Calculated properties

PBEsol ΔSCF on r2SCAN+rVV10 geometries gives a C atom (bonded to O and Ru of the surface) of reacted CF (split into CO (with O from the slab, on Ru) and F (on Ru)) on Ru(0001), with a quarter layer of O in hcp hollows (2×2) (coverage 0.99 per nm²) (remark: its lab check passed, but had no case like this; other products may be lower) a core-level C 1s binding energy (from the Fermi level, calibrated to one measured line) of 285.64 eV.
r2SCAN with a full core hole predicts that an O atom (neighbours Ga at 1.88 Å (which has 4 O), Ga at 1.89 Å (3 O), Ga at 1.92 Å (4 O); 3.01 Å from the defect) at an O vacancy (charge 0; the missing O was bonded to 1 In and 2 Ga; nearest metals Ga at 1.7 Å, In at 1.9 Å, Ga at 2.4 Å, In at 3.3 Å and Ga at 3.4 Å) in a-InGaZnO$_4$ (cooling rate 3 K/ps) (broadened by 1 eV, energy scale aligned to the experimental peak of ZnO) (remark: such values missed their lab check; a learned potential made the glass) has an onset of the O K-edge absorption (where the cross-section reaches 0.25 Mb) of 532.43 eV, a centroid of the O K-edge absorption (over 528 to 548 eV) of 538.90 eV, a peak energy of the O K-edge absorption (1st of 3 peaks) of 535.8 eV, a peak energy of the O K-edge absorption (2nd of 3 peaks) of 537.5 eV and a peak energy of the O K-edge absorption (3rd of 3 peaks) of 538.9 eV.
HSE06-D3(BJ)//r2SCAN+rVV10 gives the reaction O-H* + MoO2Cl2 → O-MoO2Cl* + HCl at a full inhibitor layer of benzotriazole (bound by benzotriazole + OH* → C6H4N3* + H2O; 2.1 per nm²) on amorphous SiO$_2$ surface bearing 4.1 OH groups per nm² (1.45 nm² surface unit cell) (remark: not checked against measurements; one patch of a glass that a learned potential made; the slab has a lower form) a transition-state energy (relative to the separated reactants) of 0.20 eV, an activation barrier (from the adsorbed state) of 1.41 eV, a reaction energy (from the separated reactants to the adsorbed products) of -0.26 eV and a reaction energy (from the separated reactants to the separated products) of 0.17 eV.
hybrid DFT (HSE06) predicts that N on O's site next to interstitial H in hexagonal La2O3 (space group P-3m1) (in its lowest form at each charge) (remark: the pair may not be bound; not checked against measurements) has a transition level above valence band (0/-2) of 4.10 eV, a pressure coefficient of the transition level's height above the valence band (0/-2) of 8 meV/GPa and a pressure coefficient of the transition level's depth below the conduction band (0/-2) of -3 meV/GPa.
PBEsol on HSE06 geometries gives Cu substituting for Ga in gallium mononitride (charge -1, spin 1/2, about Cs symmetry, nucleus: N with 3 Ga at 1.92 Å and 1 Cu at 1.96 Å, 1.96 Å from the atom with the most spin) (remark: not a gapped ground state in this method) an isotropic ¹⁴N hyperfine coupling a of 21.1 MHz, an axial ¹⁴N hyperfine coupling b (A∥ = a + 2b) of 8.63 MHz, a quadrupole coupling eQVzz/h of ¹⁴N of 0.48 MHz and a net spin on the atom (in its Voronoi cell) of 0.183 electrons.
rev-vdW-DF2 predicts that CH$_3$CH(C)CH$_3$ on Al/Co-terminated CoAl(110) has a net Bader charge on the adsorbate of -0.74 e, a work function change on adsorption (one adsorbate per 0.91 nm²) of -0.50 eV and a highest harmonic wavenumber of the adsorbate of 3019 cm-1.
HISS gives Sb substituting for Si in beta-trisilicon tetranitride (space group P6$_3$/m, no. 176) (spin state with total moment 0 μB for defect charge +1 and 1 μB for defect charge 0) (remark: one charge is never the lowest (negative U); other motions may carry the capture; such barriers missed their lab check, and real ones can be far lower) a Marcus capture barrier (electron capture at charge +1) of 0.24 eV.
hybrid DFT (HSE06) predicts that Fe substituting for Si in 4H-carborundum (4H polytype, charge -2, spin 2, on the hexagonal site of Si, about Cs symmetry, nucleus: Si with 4 C at 1.81 to 1.91 Å, 3.08 Å from the atom with the most spin) (remark: sensitive to the k-mesh; the isotropic part lacks core polarization) has a principal ²⁹Si hyperfine value (smallest in size) of -4.44 MHz, a principal ²⁹Si hyperfine value (middle in size) of -5.10 MHz and a principal ²⁹Si hyperfine value (largest in size) of -6.45 MHz.
transition-state theory on r2SCAN+rVV10 predicts that the reaction HfCp(NMe2)3 → C11H22HfN3* + H* (by C-H scission; HfCp(NMe2)3 = (cyclopentadienyl)tris(dimethylamido)hafnium) at a full inhibitor layer of isopropanol (bound by iPrOH → C3H7O* + ½ H2; 4.0 per nm²), less one molecule per cell, on bare W(110) (1.48 nm² cell, gas at 10 Pa) (remark: not checked against measurements; a structure isn't fully relaxed; an unconfirmed saddle; assumes that the H is carried off; with estimated vibrations) has a log10 of the net rate per site in s⁻¹, ignoring competing reactions (150 °C) of -8.5, a log10 of the net rate per site in s⁻¹, ignoring competing reactions (250 °C) of -8.3 and a log10 of the net rate per site in s⁻¹, ignoring competing reactions (350 °C) of -8.1.
DFT (PBEsol) predicts that the band of the symmetric Si-H stretch of SiH3 bonded to Si (one mode per cell) at the reacting site before the step Si2H5* → SiH* + SiH4(g) (at two bonded surface atoms (Si-Si2H5 and Si-H)) on Si(110) surface with all other sites capped by H (1.3 nm² supercell) (remark: not checked against measurements) has an infrared intensity (per cell, field normal to the surface) of 25 km/mol.
PBEsol on HSE06 geometries predicts that Ni on Hf's site in monoclinic HfO2 (space group P21/c) (charge +2, spin 1, about C1 symmetry, nucleus: Ni with 6 O at 1.84 to 2.01 Å, part of the defect, 1.94 Å from the atom with the most spin) (remark: a lower, rearranged state exists) has a net spin on the atom (in its Voronoi cell) of 0.010 electrons.
vdW-DF2 gives InCl$_3$ on clean Cu(111) (coverage 1.14 per nm², reacted: split into InCl (on Cu) and 2 × Cl (on Cu), 2 In-Cl bonds opened) (remark: the same calculation in r2SCAN+rVV10 missed its lab check; counts from the monomer, though the vapour can be largely dimers; other products may be lower) a reactive adsorption energy from the gas (negative if exothermic) of -1.76 eV.